Task: estimate the optB86b-vdW result for IrPt$_{7}$ intermetallic in Fm-3m.
Answer: volume 15.3 Å³/atom

Q: What does PBEsol give for scandium indium gallium nitride (Sc$_{2}$InGaN$_{4}$) in R3m?
A: The formation energy is -1.00 eV/atom.